Computed values

rutile-structured TiO2 with Ti-site co-substitution of 1 B and 1 Ta per 8-f.u. supercell, lowest-energy configuration found, relaxed to zero stress, space group P1, ideal rutile axes with a ≤ b, single domain at 0 K and constant strain by PBEsol (remark: the same calculation in r2SCAN+rVV10 missed its lab check; the cell is polar, so this may be a frozen ferroelectric's response; undoped rutile TiO2 comes out much too soft) → lowest principal value of the static dielectric constant κ 63.1, second-largest eigenvalue of the total (electronic + ionic) dielectric tensor 72.4, ε_static (largest eigenvalue) 101
rutile TiO2 with 2 Al for Ti and 1 O vacancy in 8 formula units, lowest arrangement found, (110) film at 0% biaxial strain, space group Cm, the ideal rutile cell's axes a ≤ b, single domain at 0 K and fixed strain by r2SCAN+rVV10 with PBEsol's Born charges and ε∞ (remark: this method missed its lab check; undoped rutile TiO2 comes out much too soft) → lowest principal value of the static dielectric constant κ 28.0, second-largest eigenvalue of the total (electronic + ionic) dielectric tensor 30.2, ε_static (largest eigenvalue) 67.8
rutile-structured TiO2 with Al-for-Ti and F-for-O substitutions (1 and 1, respectively, per 8-f.u. supercell), most stable structure found, P1 symmetry, monodomain (101) film epitaxially constrained to RuO2, axes referred to ideal rutile, evaluated at fixed strain and 0 K by PBEsol (remark: the same calculation in r2SCAN+rVV10 missed its lab check; for one orientation of the dopants; undoped rutile TiO2 comes out much too soft) → lowest principal value of the static dielectric constant κ 69.7, second-largest eigenvalue of the total (electronic + ionic) dielectric tensor 91.5, ε_static (largest eigenvalue) 138
(Ba, H) co-doped anatase TiO2 (1 Ba_Ti + 2 H_i in 16 f.u.), energetically most favorable arrangement found, stress-free cell (C2), referred to ideal anatase axes with a ≤ b, mechanically clamped single-domain response at 0 K by LDA (remark: the same calculation in r2SCAN+rVV10 missed its lab check) → lowest principal value of the static dielectric constant κ 26.6, second-largest eigenvalue of the total (electronic + ionic) dielectric tensor 37.6, ε_static (largest eigenvalue) 38.8
a (110) superlattice of rutile TiO2 and GeO2, 2 and 2 cation planes in turn, stress-free, space group Pmma, the ideal rutile cell's axes a ≤ b, single domain at 0 K and fixed strain by LDA (remark: the same calculation in r2SCAN+rVV10 missed its lab check; the soft mode is very sensitive to the pseudopotentials; undoped rutile TiO2 comes out much too soft) → lowest principal value of the static dielectric constant κ 26.5, second-largest eigenvalue of the total (electronic + ionic) dielectric tensor 46.4, ε_static (largest eigenvalue) 137
LaLuO3 perovskite, monodomain (001) epilayer at 0 K, 0% equibiaxial strain, Pnma, pseudocubic a ≤ b, fixed-strain boundary conditions by PBEsol (remark: not checked against measurements) → lowest principal value of the static dielectric constant κ 26.6, second-largest eigenvalue of the total (electronic + ionic) dielectric tensor 30.2, ε_static (largest eigenvalue) 36.0
rutile TiO2 with 2 Al for Ti and 1 O vacancy in 8 formula units, lowest arrangement found, (110) film strained 50% of the way to the lattice of RuO2, space group Cm, the ideal rutile cell's axes a ≤ b, single domain at 0 K and fixed strain by r2SCAN+rVV10 with PBEsol's Born charges and ε∞ (remark: this method missed its lab check; undoped rutile TiO2 comes out much too soft) → lowest principal value of the static dielectric constant κ 30.2, second-largest eigenvalue of the total (electronic + ionic) dielectric tensor 30.5, ε_static (largest eigenvalue) 92.0
Zr-substituted anatase TiO2 (1 Zr on Ti sites per 8 formula units), (001) film at +2% biaxial strain, space group P2, the ideal anatase cell's axes a ≤ b, single domain at 0 K and fixed strain by LDA (remark: the same calculation in r2SCAN+rVV10 missed its lab check; the cell is polar, so this may be a frozen ferroelectric's response) → lowest principal value of the static dielectric constant κ 26.7, second-largest eigenvalue of the total (electronic + ionic) dielectric tensor 83.1, ε_static (largest eigenvalue) 94.7
perovskite SrTiO3 with 4 Sr replaced by Ca in a supercell of 8 formula units, one quasi-random cell, (001) film clamped to the lattice of SrMoO3, space group Pm, pseudocubic axes a ≤ b, single domain at 0 K and fixed strain by LDA (remark: the same calculation in r2SCAN+rVV10 missed its lab check; the perovskite cell's tilts and polarity may come from its cation order; for one orientation of the dopants; the cell is polar, so this may be a frozen ferroelectric's response; omits the quantum motion that keeps real SrTiO3 non-polar) → lowest principal value of the static dielectric constant κ 28.7, second-largest eigenvalue of the total (electronic + ionic) dielectric tensor 52.1, ε_static (largest eigenvalue) 76.8
rutile TiO2 with 1 Hf for Ti in 8 formula units, (110) film at 0% biaxial strain, space group C2/m, the ideal rutile cell's axes a ≤ b, single domain at 0 K and fixed strain by PBEsol (remark: the same calculation in r2SCAN+rVV10 missed its lab check; for one orientation of the dopants; undoped rutile TiO2 comes out much too soft) → lowest principal value of the static dielectric constant κ 152, second-largest eigenvalue of the total (electronic + ionic) dielectric tensor 242, ε_static (largest eigenvalue) 338
TiO2:Al (rutile, 2 Al_Ti + 1 V_O in 16 f.u.), lowest arrangement found, (001) film at -1% biaxial strain, space group Fmm2, the ideal rutile cell's axes a ≤ b, single domain at 0 K and fixed strain by r2SCAN+rVV10 with PBEsol's Born charges and ε∞ (remark: this method missed its lab check; the rutile cell can't hold a distortion that may lower it; a very soft mode makes the permittivity uncertain normal to the film; functionals disagree on whether it's polar; the cell is polar, so this may be a frozen ferroelectric's response; undoped rutile TiO2 comes out much too soft) → lowest principal value of the static dielectric constant κ 58.8, second-largest eigenvalue of the total (electronic + ionic) dielectric tensor 95.6, ε_static (largest eigenvalue) 433
SrHfO3 perovskite, monodomain (001) epilayer at 0 K, +1% equibiaxial strain, Pnma, pseudocubic a ≤ b, fixed-strain boundary conditions by PBEsol (remark: not checked against measurements) → lowest principal value of the static dielectric constant κ 29.6, second-largest eigenvalue of the total (electronic + ionic) dielectric tensor 30.4, ε_static (largest eigenvalue) 37.1
perovskite SrTiO3 with 6 Ti replaced by Hf in a supercell of 8 formula units, one SQS supercell relaxed to zero stress, P21 symmetry, a_pc ≤ b_pc ≤ c_pc, monodomain, fixed-strain response at T = 0 K by PBEsol (remark: the same calculation in r2SCAN+rVV10 missed its lab check; the cell is polar, so this may be a frozen ferroelectric's response; omits the quantum motion that keeps real SrTiO3 non-polar) → lowest principal value of the static dielectric constant κ 32.0, second-largest eigenvalue of the total (electronic + ionic) dielectric tensor 39.9, ε_static (largest eigenvalue) 52.7
rutile-structured TiO2 with Ba-for-Ti and F-for-O substitutions (1 and 2, respectively, per 8-f.u. supercell), T = 0 K, single domain, strain fixed at the zero-stress geometry, most favorable configuration found, SG Imm2, ideal rutile cell axes, a ≤ b by PBEsol (remark: the same calculation in r2SCAN+rVV10 missed its lab check; the rutile cell is partly reconstructed; undoped rutile TiO2 comes out much too soft) → lowest principal value of the static dielectric constant κ 13.6, second-largest eigenvalue of the total (electronic + ionic) dielectric tensor 31.0, ε_static (largest eigenvalue) 54.4
SrZrO3 perovskite, epitaxial (001) film at -3% misfit strain, P21/m symmetry, a_pc ≤ b_pc, single-domain state at 0 K, strain held fixed by r2SCAN+rVV10 with PBEsol's Born charges and ε∞ (remark: not checked against measurements) → lowest principal value of the static dielectric constant κ 24.9, second-largest eigenvalue of the total (electronic + ionic) dielectric tensor 27.3, ε_static (largest eigenvalue) 58.7
TiO2:Zn (rutile, 1 Zn_Ti + 1 V_O in 12 f.u.), lowest arrangement found, stress-free, space group Pm, the ideal rutile cell's axes a ≤ b, single domain at 0 K and fixed strain by r2SCAN+rVV10 with PBEsol's Born charges and ε∞ (remark: this method missed its lab check; a very soft mode makes the permittivity uncertain along one axis; the cell is polar, so this may be a frozen ferroelectric's response; undoped rutile TiO2 comes out much too soft) → lowest principal value of the static dielectric constant κ 96.3, second-largest eigenvalue of the total (electronic + ionic) dielectric tensor 113, ε_static (largest eigenvalue) 324
BaZrO3 perovskite, single-domain (111) film, +2% epitaxial strain, R-3c phase, pseudocubic setting a ≤ b ≤ c, T = 0 K, fixed strain by PBEsol (remark: not checked against measurements) → lowest principal value of the static dielectric constant κ 62.4, second-largest eigenvalue of the total (electronic + ionic) dielectric tensor 76.4, ε_static (largest eigenvalue) 76.4
perovskite SrTiO3 with 1 Ti replaced by Hf in a supercell of 4 formula units, single-domain (001) thin film, +3% in-plane biaxial strain, P2 structure, pseudocubic notation with a ≤ b, 0 K, strain held fixed by PBEsol (remark: the same calculation in r2SCAN+rVV10 missed its lab check; a very soft mode makes the permittivity uncertain normal to the film; for one orientation of the dopants; the cell is polar, so this may be a frozen ferroelectric's response; its symmetry isn't settled; omits the quantum motion that keeps real SrTiO3 non-polar) → lowest principal value of the static dielectric constant κ 40.9, second-largest eigenvalue of the total (electronic + ionic) dielectric tensor 61.6, lower bound on the highest principal static permittivity 170
TiO2:Al (rutile, 2 Al_Ti + 1 V_O in 8 f.u.), lowest in energy of the configurations sampled, (110) film fully strained on IrO2, Cm structure, undistorted rutile axes a ≤ b, monodomain at 0 K with strain held fixed by LDA (remark: the same calculation in r2SCAN+rVV10 missed its lab check; the cell is polar, so this may be a frozen ferroelectric's response; undoped rutile TiO2 comes out much too soft) → lowest principal value of the static dielectric constant κ 29.3, second-largest eigenvalue of the total (electronic + ionic) dielectric tensor 42.0, ε_static (largest eigenvalue) 43.2
TiO2 in the rutile structure with Gd on 1 of the Ti sites and H on 1 of the interstitial sites in 8 formula units, lowest-energy configuration found, relaxed to zero stress, space group P1, ideal rutile axes with a ≤ b, single domain at 0 K and constant strain by PBEsol (remark: the same calculation in r2SCAN+rVV10 missed its lab check; the cell is polar, so this may be a frozen ferroelectric's response; undoped rutile TiO2 comes out much too soft) → lowest principal value of the static dielectric constant κ 26.1, second-largest eigenvalue of the total (electronic + ionic) dielectric tensor 66.8, ε_static (largest eigenvalue) 89.8
perovskite SrTiO3 with 1 Zn and 2 Nb both substituting for Ti per 8 formula units, most stable configuration found, fully relaxed, P1 symmetry, pseudocubic a ≤ b ≤ c, clamped single-domain values at 0 K by r2SCAN+rVV10 with PBEsol's Born charges and ε∞ (remark: this method missed its lab check; a very soft mode makes the permittivity uncertain along one axis; functionals give different space groups; the cell is polar, so this may be a frozen ferroelectric's response; omits the quantum motion that keeps real SrTiO3 non-polar) → lowest principal value of the static dielectric constant κ 94.0, second-largest eigenvalue of the total (electronic + ionic) dielectric tensor 443, ε_static (largest eigenvalue) 660
perovskite-type SrTiO3/CaTiO3 superlattice with (111) interfaces, 1 and 1 cation planes in turn, stress-free, space group Pmn21, pseudocubic axes a ≤ b ≤ c, single domain at 0 K and fixed strain by PBEsol (remark: the same calculation in r2SCAN+rVV10 missed its lab check; a very soft mode makes the permittivity uncertain normal to the layers; functionals disagree over twofold along one direction; the cell is polar, so this may be a frozen ferroelectric's response; omits the quantum motion that keeps real SrTiO3 non-polar) → lowest principal value of the static dielectric constant κ 122, second-largest eigenvalue of the total (electronic + ionic) dielectric tensor 303, ε_static (largest eigenvalue) 1590
(Y, Al) co-substituted perovskite SrTiO3 (2 Y on Sr sites and 2 Al on Ti sites per 8 formula units), one SQS supercell relaxed to zero stress, P1 symmetry, a_pc ≤ b_pc ≤ c_pc, monodomain, fixed-strain response at T = 0 K by r2SCAN+rVV10 with PBEsol's Born charges and ε∞ (remark: this method missed its lab check; the cell is polar, so this may be a frozen ferroelectric's response; omits the quantum motion that keeps real SrTiO3 non-polar) → lowest principal value of the static dielectric constant κ 63.9, second-largest eigenvalue of the total (electronic + ionic) dielectric tensor 84.2, ε_static (largest eigenvalue) 106
TiO2:Dy (rutile, 2 Dy_Ti + 1 V_O in 12 f.u.), lowest-energy configuration found, relaxed to zero stress, space group P1, ideal rutile axes with a ≤ b, single domain at 0 K and constant strain by LDA (remark: the same calculation in r2SCAN+rVV10 missed its lab check; the rutile cell is partly reconstructed; the rutile cell can't hold a distortion that may lower it; a very soft mode makes the permittivity uncertain along one axis; functionals disagree over twofold along one direction; the cell is polar, so this may be a frozen ferroelectric's response; undoped rutile TiO2 comes out much too soft) → lowest principal value of the static dielectric constant κ 20.6, second-largest eigenvalue of the total (electronic + ionic) dielectric tensor 44.9, ε_static (largest eigenvalue) 154